DFT results

At the DFT-HSE06 level, V3SBr4Cl3 [Cm, monoclinic] shows a maximum absolute site-projected moment within V spheres of 1.74 Bohr magnetons.

At the DFT-HSE06 level, Ba2Nd2Co4O11 [P2/m, monoclinic] (remark: 4f levels left out) shows a calculated band gap of 0.00 eV.

At the DFT-r2SCAN level, Y2Pt3AgSi4 [P-4m2, tetragonal] shows a shear modulus G of 57.3 GPa, an elastic modulus of 153 GPa, a Poisson's ratio (μ) of 0.33, a D_calc of 9.36 g/cc, a bulk modulus of 153 GPa and a universal anisotropy factor A_U of 0.23.

According to DFT-r2SCAN, CsCl-type CeHg [Pm-3m] has a mean Bader charge on cerium atoms of 1.31 e and a mean Bader charge on mercury atoms of -1.31 e.

According to DFT-r2SCAN, Y2Pd3AgGe4 [P-4m2, tetragonal] has a reflectivity at 450 nm of 42 %, a reflectivity at 550 nm of 47 %, a reflectivity at 633 nm of 59 % and a reflectivity at 650 nm of 59 %.

At the r2SCAN+rVV10 level, FrBrCl2 [R-3m] shows a V_zz at the Cl nucleus of 25.5 ×10²¹ V/m², a η_Q(Cl) of 0.00, a Cl quadrupolar coupling constant C_Q (absolute value) of 50.4 MHz and a highest NQR transition frequency for Cl of 25.2 MHz.

At the DFT-r2SCAN level, YFe3Al9 [C2/m] shows an elastic constant C46 of -5.5 GPa.

At the r2SCAN+rVV10 level, LaSbS [P4/nmm, tetragonal] shows a Sb quadrupolar coupling constant C_Q (absolute value) of 550 MHz, a highest NQR transition frequency for Sb of 165 MHz, a V_zz at the S nucleus of -2.76 ×10²¹ V/m², a η_Q(S) of 0.00, a S quadrupolar coupling constant C_Q (absolute value) of 4.64 MHz and a highest NQR transition frequency for S of 2.32 MHz.